Relaxed structures from a DFT study of these cases, among others:
- a bilayer of H-WSeTe (Se-W-Te from the bottom) in AbA BaB stacking; sites lettered from the bottom, anions in capitals
- a bilayer of H-WSeTe (Se-W-Te from the bottom) in AbA CbC stacking; sites lettered from the bottom, anions in capitals
- a bilayer of H-WSeTe (Se-W-Te from the bottom) midway between AbA BaB and AbA CbC stacking; sites lettered from the bottom, anions in capitals
- a bilayer of H-WSeTe (Se-W-Te from the bottom) in AbA AcA stacking; sites lettered from the bottom, anions in capitals
- a bilayer of H-WSeTe (Se-W-Te from the bottom) sliding from AbA BaB to AbA CbC stacking; sites lettered from the bottom, anions in capitals
- a bilayer of H-WSeTe (Se-W-Te from the bottom) with its upper layer shifted 1/6 of the cell's long diagonal from AbA AcA stacking; sites lettered from the bottom, anions in capitals
- a bilayer of H-WSeTe (Se-W-Te from the bottom) with its upper layer shifted 5/12 of the cell's long diagonal from AbA AcA stacking; sites lettered from the bottom, anions in capitals
- a bilayer of H-WSeTe (Se-W-Te from the bottom) with its upper layer shifted 7/12 of the cell's long diagonal from AbA AcA stacking; sites lettered from the bottom, anions in capitals

They can include metastable forms, forms that only their symmetry keeps from distorting, and reference structures, such as a clean host or a free molecule. Many lattices were held, and may come from another functional.

A free-standing sheet (2 Se, 2 Te and 2 W atoms), relaxed in r2SCAN+rVV10:
6
Lattice="2.9611 -1.7096 0 2.9611 1.7096 0 0 0 25" pbc="T T F"
Se 0 0 7.021
W 1.974 0 8.635
Te 0 0 10.494
Se 0 0 14.507
W 3.948 0 16.122
Te 0 0 17.979

A free-standing sheet (2 Se, 2 Te and 2 W atoms), relaxed in r2SCAN+rVV10 with the layers' lateral shift held:
6
Lattice="2.9611 -1.7096 0 2.9611 1.7096 0 0 0 25" pbc="T T F"
Se 0.003 0 7.145
W 1.974 0 8.759
Te 5.919 0 10.619
Se 0.99 0 14.382
W 4.935 0 15.997
Te 0.984 0 17.854

A free-standing sheet (2 Se, 2 Te and 2 W atoms), relaxed in r2SCAN+rVV10:
6
Lattice="2.9611 -1.7096 0 2.9611 1.7096 0 0 0 25" pbc="T T F"
Se 0 0 7.329
W 1.974 0 8.943
Te 0 0 10.802
Se 1.974 0 14.198
W 0 0 15.814
Te 1.974 0 17.671

A free-standing sheet (2 Se, 2 Te and 2 W atoms), relaxed in r2SCAN+rVV10 with the layers' lateral shift held:
6
Lattice="2.9611 -1.7096 0 2.9611 1.7096 0 0 0 25" pbc="T T F"
Se 5.92 0 7.293
W 1.974 0 8.907
Te 0.002 0 10.766
Se 2.466 0 14.234
W 0.493 0 15.85
Te 2.47 0 17.707

A free-standing sheet (2 Se, 2 Te and 2 W atoms), relaxed in r2SCAN+rVV10 with the layers' lateral shift held:
6
Lattice="2.9611 -1.7096 0 2.9611 1.7096 0 0 0 25" pbc="T T F"
Se 5.921 0 7.247
W 1.974 0 8.861
Te 0.001 0 10.72
Se 2.96 0 14.28
W 0.987 0 15.895
Te 2.962 0 17.752

A free-standing sheet (2 Se, 2 Te and 2 W atoms), relaxed in r2SCAN+rVV10 with the layers' lateral shift held:
6
Lattice="2.9611 -1.7096 0 2.9611 1.7096 0 0 0 25" pbc="T T F"
Se 0 0 7.242
W 1.974 0 8.856
Te 5.921 0 10.714
Se 3.455 0 14.286
W 1.48 0 15.901
Te 3.454 0 17.758

A free-standing sheet (2 Se, 2 Te and 2 W atoms), relaxed in r2SCAN+rVV10:
6
Lattice="2.9611 -1.7096 0 2.9611 1.7096 0 0 0 25" pbc="T T F"
Se 0 0 7.258
W 1.974 0 8.872
Te 0 0 10.73
Se 3.948 0 14.27
W 1.974 0 15.884
Te 3.948 0 17.742

A free-standing sheet (2 Se, 2 Te and 2 W atoms), relaxed in r2SCAN+rVV10 with the layers' lateral shift held:
6
Lattice="2.9611 -1.7096 0 2.9611 1.7096 0 0 0 25" pbc="T T F"
Se 5.92 0 7.127
W 1.974 0 8.741
Te 0.003 0 10.6
Se 4.933 0 14.4
W 2.961 0 16.016
Te 4.937 0 17.873

A free-standing sheet (2 Se, 2 Te and 2 W atoms), relaxed in rev-vdW-DF2:
6
Lattice="2.9562 -1.7068 0 2.9562 1.7068 0 0 0 25" pbc="T T F"
Se 0 0 7.029
W 1.971 0 8.662
Te 0 0 10.542
Se 0 0 14.459
W 3.942 0 16.094
Te 0 0 17.97

A free-standing sheet (2 Se, 2 Te and 2 W atoms), relaxed in rev-vdW-DF2 with the layers' lateral shift held:
6
Lattice="2.9562 -1.7068 0 2.9562 1.7068 0 0 0 25" pbc="T T F"
Se 0.003 0 7.153
W 1.971 0 8.786
Te 5.909 0 10.666
Se 0.988 0 14.335
W 4.927 0 15.97
Te 0.982 0 17.847

A free-standing sheet (2 Se, 2 Te and 2 W atoms), relaxed in rev-vdW-DF2:
6
Lattice="2.9562 -1.7068 0 2.9562 1.7068 0 0 0 25" pbc="T T F"
Se 0 0 7.344
W 1.971 0 8.977
Te 0 0 10.857
Se 1.971 0 14.143
W 0 0 15.78
Te 1.971 0 17.656

A free-standing sheet (2 Se, 2 Te and 2 W atoms), relaxed in rev-vdW-DF2 with the layers' lateral shift held:
6
Lattice="2.9562 -1.7068 0 2.9562 1.7068 0 0 0 25" pbc="T T F"
Se 5.91 0 7.304
W 1.971 0 8.937
Te 0.002 0 10.817
Se 2.461 0 14.183
W 0.492 0 15.819
Te 2.466 0 17.695

A free-standing sheet (2 Se, 2 Te and 2 W atoms), relaxed in rev-vdW-DF2 with the layers' lateral shift held:
6
Lattice="2.9562 -1.7068 0 2.9562 1.7068 0 0 0 25" pbc="T T F"
Se 5.911 0 7.256
W 1.971 0 8.889
Te 0.001 0 10.768
Se 2.955 0 14.232
W 0.985 0 15.867
Te 2.958 0 17.744

A free-standing sheet (2 Se, 2 Te and 2 W atoms), relaxed in rev-vdW-DF2 with the layers' lateral shift held:
6
Lattice="2.9562 -1.7068 0 2.9562 1.7068 0 0 0 25" pbc="T T F"
Se 0 0 7.252
W 1.971 0 8.885
Te 5.912 0 10.764
Se 3.449 0 14.236
W 1.478 0 15.871
Te 3.449 0 17.748

A free-standing sheet (2 Se, 2 Te and 2 W atoms), relaxed in rev-vdW-DF2:
6
Lattice="2.9562 -1.7068 0 2.9562 1.7068 0 0 0 25" pbc="T T F"
Se 0 0 7.266
W 1.971 0 8.9
Te 0 0 10.778
Se 3.942 0 14.222
W 1.971 0 15.856
Te 3.942 0 17.734

A free-standing sheet (2 Se, 2 Te and 2 W atoms), relaxed in rev-vdW-DF2 with the layers' lateral shift held:
6
Lattice="2.9562 -1.7068 0 2.9562 1.7068 0 0 0 25" pbc="T T F"
Se 5.91 0 7.13
W 1.971 0 8.763
Te 0.002 0 10.643
Se 4.925 0 14.358
W 2.956 0 15.993
Te 4.929 0 17.869

A free-standing sheet (2 Se, 2 Te and 2 W atoms), relaxed in optB86b-vdW:
6
Lattice="2.9535 -1.7052 0 2.9535 1.7052 0 0 0 25" pbc="T T F"
Se 0 0 7.025
W 1.969 0 8.659
Te 0 0 10.539
Se 0 0 14.461
W 3.938 0 16.097
Te 0 0 17.974

A free-standing sheet (2 Se, 2 Te and 2 W atoms), relaxed in optB86b-vdW with the layers' lateral shift held:
6
Lattice="2.9535 -1.7052 0 2.9535 1.7052 0 0 0 25" pbc="T T F"
Se 0.003 0 7.146
W 1.969 0 8.78
Te 5.904 0 10.66
Se 0.987 0 14.34
W 4.923 0 15.976
Te 0.981 0 17.853

A free-standing sheet (2 Se, 2 Te and 2 W atoms), relaxed in optB86b-vdW:
6
Lattice="2.9535 -1.7052 0 2.9535 1.7052 0 0 0 25" pbc="T T F"
Se 0 0 7.339
W 1.969 0 8.972
Te 0 0 10.853
Se 1.969 0 14.147
W 0 0 15.784
Te 1.969 0 17.661

A free-standing sheet (2 Se, 2 Te and 2 W atoms), relaxed in optB86b-vdW with the layers' lateral shift held:
6
Lattice="2.9535 -1.7052 0 2.9535 1.7052 0 0 0 25" pbc="T T F"
Se 5.905 0 7.298
W 1.969 0 8.931
Te 0.002 0 10.812
Se 2.459 0 14.188
W 0.492 0 15.825
Te 2.464 0 17.702

A free-standing sheet (2 Se, 2 Te and 2 W atoms), relaxed in optB86b-vdW with the layers' lateral shift held:
6
Lattice="2.9535 -1.7052 0 2.9535 1.7052 0 0 0 25" pbc="T T F"
Se 5.906 0 7.249
W 1.969 0 8.883
Te 0.001 0 10.763
Se 2.952 0 14.237
W 0.984 0 15.873
Te 2.955 0 17.751

A free-standing sheet (2 Se, 2 Te and 2 W atoms), relaxed in optB86b-vdW with the layers' lateral shift held:
6
Lattice="2.9535 -1.7052 0 2.9535 1.7052 0 0 0 25" pbc="T T F"
Se 0 0 7.244
W 1.969 0 8.878
Te -0.001 0 10.757
Se 3.446 0 14.243
W 1.477 0 15.878
Te 3.446 0 17.756

A free-standing sheet (2 Se, 2 Te and 2 W atoms), relaxed in optB86b-vdW:
6
Lattice="2.9535 -1.7052 0 2.9535 1.7052 0 0 0 25" pbc="T T F"
Se 0 0 7.259
W 1.969 0 8.893
Te 0 0 10.773
Se 3.938 0 14.227
W 1.969 0 15.863
Te 3.938 0 17.741

A free-standing sheet (2 Se, 2 Te and 2 W atoms), relaxed in optB86b-vdW with the layers' lateral shift held:
6
Lattice="2.9535 -1.7052 0 2.9535 1.7052 0 0 0 25" pbc="T T F"
Se 5.905 0 7.125
W 1.969 0 8.759
Te 0.002 0 10.639
Se 4.921 0 14.361
W 2.953 0 15.997
Te 4.924 0 17.875

A free-standing sheet (2 Se, 2 Te and 2 W atoms), relaxed in LDA:
6
Lattice="2.9122 -1.6814 0 2.9122 1.6814 0 0 0 25" pbc="T T F"
Se 0 0 7.06
W 1.941 0 8.675
Te 0 0 10.541
Se 0 0 14.459
W 3.883 0 16.076
Te 0 0 17.94

A free-standing sheet (2 Se, 2 Te and 2 W atoms), relaxed in LDA with the layers' lateral shift held:
6
Lattice="2.9122 -1.6814 0 2.9122 1.6814 0 0 0 25" pbc="T T F"
Se 0.003 0 7.204
W 1.941 0 8.819
Te 5.822 0 10.686
Se 0.973 0 14.314
W 4.854 0 15.933
Te 0.968 0 17.796

A free-standing sheet (2 Se, 2 Te and 2 W atoms), relaxed in LDA:
6
Lattice="2.9122 -1.6814 0 2.9122 1.6814 0 0 0 25" pbc="T T F"
Se 0 0 7.431
W 1.941 0 9.046
Te 0 0 10.914
Se 1.941 0 14.085
W 0 0 15.706
Te 1.941 0 17.569

A free-standing sheet (2 Se, 2 Te and 2 W atoms), relaxed in LDA with the layers' lateral shift held:
6
Lattice="2.9122 -1.6814 0 2.9122 1.6814 0 0 0 25" pbc="T T F"
Se 5.822 0 7.385
W 1.942 0 9.001
Te 0.002 0 10.869
Se 2.424 0 14.131
W 0.485 0 15.751
Te 2.43 0 17.615

A free-standing sheet (2 Se, 2 Te and 2 W atoms), relaxed in LDA with the layers' lateral shift held:
6
Lattice="2.9122 -1.6814 0 2.9122 1.6814 0 0 0 25" pbc="T T F"
Se 5.823 0 7.321
W 1.942 0 8.937
Te 0.001 0 10.803
Se 2.911 0 14.197
W 0.97 0 15.815
Te 2.914 0 17.679

A free-standing sheet (2 Se, 2 Te and 2 W atoms), relaxed in LDA with the layers' lateral shift held:
6
Lattice="2.9122 -1.6814 0 2.9122 1.6814 0 0 0 25" pbc="T T F"
Se 0 0 7.305
W 1.942 0 8.921
Te 0 0 10.787
Se 3.397 0 14.213
W 1.456 0 15.831
Te 3.398 0 17.695

A free-standing sheet (2 Se, 2 Te and 2 W atoms), relaxed in LDA:
6
Lattice="2.9122 -1.6814 0 2.9122 1.6814 0 0 0 25" pbc="T T F"
Se 0 0 7.321
W 1.941 0 8.937
Te 0 0 10.803
Se 3.883 0 14.197
W 1.941 0 15.815
Te 3.883 0 17.68

A free-standing sheet (2 Se, 2 Te and 2 W atoms), relaxed in LDA with the layers' lateral shift held:
6
Lattice="2.9122 -1.6814 0 2.9122 1.6814 0 0 0 25" pbc="T T F"
Se 5.823 0 7.171
W 1.941 0 8.787
Te 0.001 0 10.653
Se 4.853 0 14.347
W 2.912 0 15.965
Te 4.855 0 17.829

A free-standing sheet (2 Se, 2 Te and 2 W atoms), relaxed in r2SCAN+rVV10 with the layers' lateral shift held:
6
Lattice="2.9611 -1.7096 0 2.9611 1.7096 0 0 0 25" pbc="T T F"
Se 2.96 1.706 7.202
W 1.974 0 8.817
Te 2.962 -1.706 10.676
Se 2.96 0.424 14.325
W 0.987 0.427 15.94
Te 2.962 0.431 17.797
